A sheet of BiSb5Se6Te3 (Cm) (2 layers) was studied in DFT (LDA), where its electron affinity χ equals 5.04 eV.
the ordered Mg0.75Zn0.25O(100) surface (Imm2, #44) (5.2 Å thick) was studied in HISS, where its electron affinity χ equals 2.02 eV.
Within DFT-HSE06, a free-standing 2D crystal of CrCu2Se4 (P-42m, #111) (layer count 2) is found to have an electron affinity χ of 4.53 eV.
Within DFT-HSE06, the BiCoTlCl6(11-20) surface (P312, #149) (13.4 Å thick) is found to have an electron affinity χ of 3.49 eV.
Within TASK, a free-standing 2D crystal of SbAsTe3 (Pnma, #62) (layer count 3) is found to have an electron affinity χ of 3.79 eV.
Within DFT-PBEsol, the Al3PAs2(010) surface (Imm2, #44) (11.9 Å thick) is found to have an electron affinity χ of 4.45 eV.
Within DFT-PBEsol, the (100) surface of RaSr2F6 (I4/mmm) (4.2 Å film) is found to have an electron affinity χ of 1.15 eV.
Within DFT-r2SCAN, a (100) film of InGaN2 (about 8 Å thick ({11-20} on the underlying hexagonal axes), with Sc for the outermost In) is found to have an electron affinity χ of 2.99 eV.